We ran r²SCAN on HSE06 geometries on interstitial W in baddeleyite-type hafnium dioxide (charge -1, spin 1/2, about C1 symmetry, nucleus: Hf with 7 O at 2.04 to 2.23 Å, 5.24 Å from the atom with the most spin) (remark: hardly checked against measurements for such a metal; the isotropic part lacks core polarization) and found that its isotropic ¹⁷⁷Hf hyperfine coupling a is 11.9 MHz and its axial ¹⁷⁷Hf hyperfine coupling b (A∥ = a + 2b) is 1.02 MHz.